Computed values

We ran DFT (LDA) on a 2D sheet of hexagonal WAsBr [P6_3mc, no. 186] (layer number N = 1) (remark: doubtful) and found that its electron affinity is 5.38 eV. We ran DFT (LDA) on rhombohedral CsAsF6 (11-20) [R-3, no. 148] (film thickness 11.1 Å) and found that its ionization potential is 9.56 eV. We ran PET-OMat-S (machine-learned potential) on monoclinic K2MgMnF6 (110) [C2/m, no. 12] (film thickness 6.2 Å) (remark: doubtful: the cells may differ in a second way, such as a distortion that only some of them made, so their differences needn't come from the stated change) and found that its surface energy is 0.37 J/m². When a (110) film of Au2Al (about 9 Å thick) is calculated with SCAN, the work function is 4.89 eV. When rhombohedral MgZnSiGeO6 [R3, no. 146] is calculated with DFT-PBEsol, the mean electron effective mass is 0.33 electron masses. When cubic MnZn [Pm-3m, no. 221] is calculated with BLYP, the net magnetic moment is 1.37 μB per atom. We ran DFT-r2SCAN on a neutral aluminum monovacancy (site 1 of 3) in monoclinic ScGa2Al3N6 [Cm, no. 8] (relative to the pure elements, supercell of 36 atoms) (remark: doubtful: it includes the strain energy of another functional's geometry) and found that its formation energy is 9.51 eV. We ran DFT-PBE on LiZrSiP [P4/nmm] and found that its density of states within about 0.4 eV of the Fermi level is 0.177 states/eV per atom. When trigonal GaAlNP [P3m1, no. 156] ((0001) biaxial strain ε_∥ = +2%, ordered-cell indexing) is calculated with DFT-PBEsol, the lattice constant a is 3.526 Å and the lattice constant c is 5.745 Å. When cubic RuO2 (110) [Pa-3, no. 205] (film thickness 6.8 Å) is calculated with DFT-r2SCAN, the density of states within about 0.2 eV of the Fermi level is 0.568 states/eV per atom. When trigonal MoSTe [P3m1, no. 156] is calculated with r²SCAN+rVV10, the computed gap between filled and empty levels is 0.000 eV. We ran DFT-PBEsol on the (110) surface of CoNiAl2 [P4/mmm] (6.0 Å film) and found that its surface energy is 2.08 J/m². We ran DFT-r2SCAN on Nb substituting for V in Ta2V3Mn [R-3m] (1 in 12) and found that its density of states within about 0.4 eV of the Fermi level is 0.534 states/eV per atom. We ran DFT-PBEsol on the (010) surface of CaC2-II [C2/c] (6.1 Å film) and found that its computed smallest direct gap is 1.657 eV. When orthorhombic LaSO (110) [Cmce, no. 64] (film thickness 8.0 Å) is calculated with HSE06@PBE, the electron affinity is 1.37 eV. We ran DFT-PBE on rhombohedral CdZnTe2 (11-20) [R3m, no. 160] (film thickness 6.8 Å) and found that its mean distance to the nearest neighbour is 2.689 Å, its distance between the film's outermost nuclei is 5.059 Å and its shortest distance between two atoms is 2.623 Å. When Pb substituting for In in GaInN2 [P3m1] (1 in 9) is calculated with DFT (LDA), the substitution energy is 2.30 eV. When a neutral fluorine interstitial in rutile-type ZnF2 (24-atom supercell) is calculated with DFT-PBE, the net spin moment of the cell is 1 μB and the largest spin moment on one atom is 0.435 μB. When a zirconium-on-niobium substitution (site 2 of 2) in monoclinic LaYNb2O8 [C2, no. 5] (25% Zr doping) is calculated with mBJ, the net spin moment of the cell is 1 μB and the largest spin moment on one atom is 0.427 μB. When N substituting for C (site 1 of 5) in SnC [P3m1] (6.67% N) is calculated with TPSS (remark: doubtful: the moment doesn't fit the electron count, so bands are partly filled on this k-mesh), the net spin moment of the cell is 0.588 μB and the largest spin moment on one atom is 0.044 μB. We ran DFT (LDA) on triclinic Bi4Sb4SeSTe10 [P1, no. 1] and found that its volume is 30.6 Å³ per atom. We ran PET-OMAD-S (machine-learned potential) on monoclinic Al5AsSbP3 [Pm, no. 6] and found that its formation energy is -0.42 eV per atom. When a neutral antimony monovacancy (site 1 of 2) in cubic Mg3Sb2P4 [P-43m, no. 215] (relative to the pure elements, supercell of 36 atoms) is calculated with SevenNet-l3i5 (machine-learned potential), the formation energy is -1.41 eV. We ran DFT-PBEsol on rhombohedral AgCuAl2 (11-20) [R3m, no. 160] (film thickness 4.3 Å) (remark: doubtful: it includes the strain energy of another functional's geometry) and found that its surface energy is 1.41 J/m². When the (110) surface of YVO4 [I41/amd] (5.0 Å film) is calculated with LDA+U, the electron affinity is 4.40 eV. When a neutral In vacancy in Ag6InSn [P4/mmm] (32-atom cell, from the pure elements) is calculated with SevenNet-l3i5 (machine-learned potential), the formation energy is 0.84 eV. When tetragonal Na2ClF [P4/mmm, no. 123] is calculated with DFT-PBEsol, the computed band gap is 5.17 eV. We ran DFT-PBE on orthorhombic CaSO3 [Pnma, no. 62] and found that its volume is 14.3 Å³ per atom. We ran optB88-vdW on orthorhombic Ni2Cu3 (001) [Immm, no. 71] (film thickness 6.2 Å) (remark: doubtful) and found that its density of states within about 0.2 eV of the Fermi level is 0.972 states/eV per atom. When rhombohedral Hf2CoCuGe2 [R3m, no. 160] is calculated with PET-OMat-S (machine-learned potential), the bulk modulus is 132 GPa. When orthorhombic ZrGeO4 (010) [Cmmm, no. 65] (film thickness 10.0 Å) is calculated with DFT-PBE, the electron affinity is 6.44 eV. When Sr4AlIn3Sn4 [P3m1] is calculated with PET-MAD-S 1.6 (machine-learned potential), the transverse speed of sound in a polycrystal is 2.090 km/s and the elastic Debye temperature is 219.9 K.